With HISS, we obtain for a (110)-oriented Ru4PdSi5 surface [No. 123] (film thickness 4.1 Å) an E_vac − EF of 4.82 eV.
With HISS, we obtain for neutral antisite tellurium on the selenium sublattice (Te_Se) (site 1 of 4) in Mn3Se4Te2 [No. 156] (36 atoms per supercell) (remark: doubtful: the k-mesh, or the interpolation on it, may be too coarse) a net spin magnetisation per cell of 36.82 μB.
Calculations on a (100)-oriented Zr4PtZn surface [No. 12] (film thickness 5.4 Å) with DFT (r2SCAN) yield an E_vac − EF of 3.70 eV.
Calculations on a (010)-oriented Sr2MgPt2Sn3 surface [No. 8] (film thickness 11.1 Å) with r2SCAN+SOC (remark: doubtful: it includes the strain energy of another functional's geometry) yield a surface energy γ of 0.96 J m-2.
With SCAN+rVV10, we obtain for a (110) surface slab of Nb2RuTe4 (film thickness ~11 Å, plane indexed on the ordered lattice) an electronic DOS in a window of about ±0.2 eV centered on the Fermi energy of 0.429 states/eV per atom.
Calculations on germanium on the aluminum site (Ge_Al) (site 2 of 2) in ordered CoGa0.25Al0.75 [No. 47] (1 out of 12) with DFT (r2SCAN) yield an electronic DOS in a window of about ±0.4 eV centered on the Fermi energy of 0.560 states/eV per atom.
Calculations on Ta2MoN3 [No. 189] with r2SCAN+SOC yield an average volume per atom of 11.2 A^3/atom.
Calculations on Ca2ScAg3 [No. 123] with hybrid DFT (HSE06) yield an electronic DOS in a window of about ±0.4 eV centered on the Fermi energy of 0.589 states/eV per atom.
Calculations on KAgReCl6 [P312] with hybrid DFT (HSE06) yield a net magnetic moment μ of 0.33 Bohr magnetons per atom.
Calculations on a (100)-oriented Sc5GeTe4 surface [No. 87] (film thickness 13.7 Å) with HSE03 yield an electronic DOS in a window of about ±0.2 eV centered on the Fermi energy of 0.574 states/eV per atom.
With DFT (r2SCAN), we obtain for a (110)-oriented Ru4Pt3 surface [No. 139] (film thickness 7.6 Å) an E_vac − EF of 5.25 eV.
Calculations on a (110)-oriented ZnAl3 surface [No. 123] (film thickness 8.0 Å) with HISS (remark: doubtful: it includes the strain energy of another functional's geometry) yield a surface energy γ of 1.08 J m-2.
With DFT (r2SCAN), we obtain for Nb2CrMn [No. 123] an electronic DOS in a window of about ±0.4 eV centered on the Fermi energy of 0.690 states/eV per atom.
Calculations on a (010)-oriented Sc6AsS5 surface [No. 12] (film thickness 16.5 Å) with rev-vdW-DF2 yield an E_vac − EF of 3.20 eV.
Calculations on tantalum on the scandium site (Ta_Sc) in Sc2Mn3Fe [No. 194] (1 out of 12) with DFT (PBEsol) yield a unit cell dimension a of 4.747 angstrom, a c of 8.112 angstrom, a mean dopant–neighbour distance over the 16 closest atoms of 2.836 angstrom and a change in cell volume per atom of -0.559 %.
Calculations on substitutional rhenium on the tin site in chalcopyrite cadmium tin diphosphide [I-42d, #122] (substituted fraction x = 1/10) with WC yield a net spin magnetisation per cell of 0.999 μB and a maximum site-projected spin moment of 0.509 μB.
With vdW-DF3-opt1, we obtain for a (110)-oriented RuPt surface [No. 123] (film thickness 11.4 Å) an E_vac − EF of 5.54 eV.
Calculations on BeCdSnPbAs4 [No. 82] with TPSS yield an average volume per atom of 26.3 A^3/atom.
Measurements on undoped PtS2 (P-3m1) find a band gap of 0.95 eV (layer-type structure). With vdW-DF3-opt1, we obtain for scandium on the platinum site (Sc_Pt) in 1T-PtS2 (1 out of 9) a theoretical maximum gap around the Fermi energy of 0.282 eV and a theoretical highest occupied to lowest unoccupied eigenvalue gap of 0.000 eV.
Calculations on CaZn2Al2 [No. 139] with hybrid DFT (HSE06) (remark: doubtful: it includes the strain energy of another functional's geometry) yield a ΔEf of -0.28 eV/atom.
Calculations on neutral interstitial boron (B_i) in Mg3BN3 [No. 176] (28 atoms per supercell) with rMS-RPBEl yield a net spin magnetisation per cell of 1 μB and a maximum site-projected spin moment of 0.259 μB.
With HSEsol, we obtain for the (110) surface of MgScCu2 [Fm-3m] (6.7 Å film) a theoretical energy band gap of 0.00 eV.
With DFT (r2SCAN), we obtain for Cu2HgGeSSe3 [Cm] a unit cell dimension a of 8.090 angstrom, a b lattice parameter of 8.110 angstrom, a c of 6.766 angstrom, a mass density of 6.209 g/cm³, a mean nearest-neighbour distance of 2.364 angstrom and an average distance between Hg and its 4 nearest neighbours of 2.662 angstrom.
With EAM (force field), we obtain for CoCu2Al4 [No. 166] (remark: doubtful: it relaxed to a cell whose proportions differ from the given one's by over 8%; without LO-TO splitting) a maximum zone-center phonon frequency (no LO-TO splitting) of 292 cm⁻¹.
Calculations on the (100) surface of NbW8 [I4/mmm] (14.3 Å film) with HSE12 yield an E_vac − EF of 4.35 eV.
Calculations on a (10-10)-oriented Ca3Sn surface [No. 176] (film thickness 12.4 Å) with HSEsol (remark: doubtful: it includes the strain energy of another functional's geometry) yield a surface energy γ of 0.70 J m-2.
Calculations on ScPt2Zn3 [P6/mmm] with HISS yield an electronic DOS in a window of about ±0.4 eV centered on the Fermi energy of 0.389 states/eV per atom.
With rVV10, we obtain for In3Ga5Se4S4 [No. 6] (remark: without LO-TO splitting) a maximum zone-center phonon frequency (no LO-TO splitting) of 318 cm⁻¹.
Calculations on In substituting for Sn (site 1 of 2) in Cd3Sn4HgTe8 [C2/m] (1 in 8) with DFT (r2SCAN) yield a substitution energy E_sub of -0.41 eV.
Calculations on vanadium on the calcium site in titanite-type CaGe2O5 [No. 15] (1 out of 4) with AM05+U yield a net spin magnetisation per cell of 3 μB and a maximum site-projected spin moment of 2.751 μB.
Calculations on a neutral Rh vacancy in Y4Ru3Rh [P4/mmm] (32-atom cell) with HLE17 yield an electronic DOS in a window of about ±0.4 eV centered on the Fermi energy of 0.573 states/eV per atom.
Calculations on a neutral gallium monovacancy (V_Ga) (9-fold site) in Rh2Ga5 [No. 2] (Rh-rich case, periodic cell with 28 atoms) with DFT (r2SCAN) yield a formation enthalpy of 0.97 eV.